Computed values

When a sheet of Bi2S3 (on the lattice of Bi2Se3) is calculated with DFT-PBEsol, the theoretical band gap is 0.73 eV.

When SeV (P63mc) is calculated with PW91, the theoretical band gap is 0.00 eV.

When NiO2 (R-3m) (-1.2% biaxial strain in the (0001) plane) is calculated with DFT (LDA), the theoretical band gap is 0.87 eV.

When LiMo3S6 (P-3m1) (under 1.5 GPa) is calculated with PBE+D3(BJ), the theoretical band gap is 0.00 eV.

We ran PBEsol+D3 on GeSe6Sn2 (P-31m) ((0001)-plane biaxial strain: -1.2%) and found that its theoretical band gap is 0.23 eV.

When GaInO3 (I4/mcm) (under 12 GPa) is calculated with PBE0@PBE (remark: doubtful: the pseudopotential, basis or grid may have caused an error), the theoretical band gap is 2.57 eV. In the lab, GaInO3 (β-Ga2O3 type, C2/m) at ambient pressure shows a band gap of 3.3 eV (approximate).

We ran PBE0@PBE on O3SrZr (P4/mbm) and found that its theoretical band gap is 5.91 eV.

We ran DFT-r2SCAN on antiperovskite Ca3OSn (Pm-3m) (sheared by +2.25% between the [001] and [110] axes) (remark: doubtful: the gap is so narrow that the bands may be crossed or inverted) and found that its theoretical band gap is 0.14 eV.

We ran BLYP on BiAs3Se2Te4 (Imm2) (on the lattice of BiSb3Se2Te4) and found that its theoretical band gap is 0.00 eV.

We ran PBE+rVV10L on Ca2O6RuTi (I4/m) (lattice fixed to that of Sr2TiRuO6) and found that its theoretical band gap is 0.00 eV.

We ran PBE+D3(BJ) on ordered In0.25Ga0.75Te (P3m1) ((0001)-plane biaxial strain: +2%) and found that its theoretical band gap is 0.00 eV.

When AlB3N4 (Imm2) (under 2 GPa) is calculated with optB88-vdW, the theoretical band gap is 2.44 eV.

We ran DFT-r2SCAN on GaIn2Te3 (Immm) and found that its theoretical band gap is 0.00 eV.

When HfZrSi2O8 (C222) is calculated with SCAN, the theoretical band gap is 4.17 eV.

We ran WC on PbFCl-type ClFSr and found that its theoretical band gap is 5.75 eV.

We ran rSCAN on SrCaAu4As4 (C2/m) and found that its theoretical band gap is 0.00 eV.

We ran DFT-PBE on HfO8Ta3 (Immm) and found that its theoretical band gap is 0.00 eV.

When ThPd2Ge2 (I4/mmm) is calculated with DFT-r2SCAN, the theoretical band gap is 0.00 eV.

When AlGaInP3 (P3m1) ((0001)-plane biaxial strain: -2%) is calculated with DFT-PBE, the theoretical band gap is 1.15 eV.

When MgMnSe2 (P-4m2) is calculated with DFT-PBE, the theoretical band gap is 2.04 eV.

When BaCaHfZrO6 (Pmmm) (at 6 GPa) is calculated with DFT-PBEsol, the theoretical band gap is 3.39 eV.

When CuAu-ordered Ga0.5Al0.5N is calculated with DFT-r2SCAN, the theoretical band gap is 3.35 eV.

When Sn4S7Se (P3m1) (+1.5% uniaxial strain along [0001]) is calculated with r2SCAN+D3(BJ), the theoretical band gap is 0.83 eV.

We ran HSE06@PBE on AsLi2O6Ta (R3) ((0001) in-plane biaxial strain of +2.4%, no out-of-plane cell relaxation) and found that its theoretical band gap is 4.11 eV.